Simulation summary

bismuth scandium aluminum oxide Bi2ScAlO6 [R3, no. 146]; r2SCAN+D3(BJ); static k value 45.0